Calculated properties

| Crystal | Symmetry | System | Method | Remark | E_surf [J/m²] |
|---|---|---|---|---|---|
| GaSnSbO6(210) surface | P4_2nm, No. 102 | - | DFT (r2SCAN) | may be polar | 1.60 |
| CsLa3SnTe3 | R3m | (11-20) surface | DFT (r2SCAN) | - | 0.64 |
| CsGa4O(OH)3F8(-121) surface | P1, No. 1 | - | DFT (r2SCAN) | may be polar | 0.78 |
| GaAl2N3(100) surface | Imm2, No. 44 | - | DFT (r2SCAN) | - | 2.36 |
| Y6In2HfN9(11-23) surface | P-31m, No. 162 | - | DFT (r2SCAN) | - | 1.35 |
| WO2(001) surface | Pna2_1, No. 33 | - | r2SCAN+U | may be polar | 1.77 |
| TiGe2(111) surface | Cmcm, No. 63 | - | DFT (r2SCAN) | - | 1.15 |
| Ac3BC2N(100) surface | Cmcm, No. 63 | - | DFT (r2SCAN) | - | 0.71 |
| NaPb12MoS14(10-11) surface | R-3, No. 148 | - | r2SCAN+rVV10 | - | 0.47 |
| Y4HfN5 | C2/m | (101) surface | DFT (r2SCAN) | - | 1.24 |
| Na2Ca11Mg21Ga2O36 | P-3m1 | (10-10) surface | DFT (r2SCAN) | may be polar | 2.08 |
| In3BO6(121) surface | Pnma, No. 62 | - | DFT (r2SCAN) | - | 1.27 |
| KWO3(210) surface | Pm-3m, No. 221 | - | DFT (r2SCAN) | - | 1.34 |
| Fe2Cr3O12(001) surface | P2_1/c, No. 14 | - | r2SCAN+U+rVV10 | - | 0.46 |
| Mg26Cd9SnTe36(211) surface | P-4m2, No. 115 | - | DFT (r2SCAN) | may be polar | 0.55 |
| MgPt3Sn5 | Imm2 | (031) surface | DFT (r2SCAN) | - | 0.72 |
| Ti8Ge16O47Se(110) surface | P1, No. 1 | - | DFT (r2SCAN) | - | 0.65 |
| zircon-type LuVO4(100) surface | - | - | r2SCAN+rVV10 | - | 0.84 |
| YAl3C3(110) surface | Pbca, No. 61 | - | DFT (r2SCAN) | - | 2.05 |
| FeSbO4(22-1) surface | P2/c, No. 13 | - | DFT (r2SCAN) | - | 1.09 |
| Ca5Pt3 | I4/mcm | (211) surface | DFT (r2SCAN) | - | 0.68 |
| VW(210) surface | Fd-3m, No. 227 | - | DFT (r2SCAN) | - | 3.46 |
| Zn2In3Sn2N7(12-30) surface | P3, No. 143 | - | r2SCAN+rVV10 | - | 1.67 |
| Y3PON4 | I4/mcm | (112) surface | DFT (r2SCAN) | - | 1.61 |
| Mn3Fe2Ge3(11-22) surface | P6_3/mcm, No. 193 | - | DFT (r2SCAN) | - | 1.30 |
| BaSrZrTiN4(114) surface | P4mm, No. 99 | - | DFT (r2SCAN) | may be polar | 1.25 |
| Ti2Cu2GeSi(114) surface | I4mm, No. 107 | - | DFT (r2SCAN) | - | 1.94 |
| KNaLa2TiVO8(100) surface | P4mm, No. 99 | - | DFT (r2SCAN) | - | 0.98 |
| Co3Ir2Zn2Ga4(01-13) surface | P-3m1, No. 164 | no spin | DFT (PBEsol) | - | 1.60 |
| PrNi2Sb2(103) surface | P4/nmm, No. 129 | no spin | DFT (r2SCAN) | - | 0.92 |
| Cu2MgSiTe3S(001) surface | Cm, No. 8 | - | r2SCAN+rVV10 | may be polar | 0.78 |
| CsKSn2O3(01-15) surface | R-3m, No. 166 | - | DFT (r2SCAN) | - | 0.34 |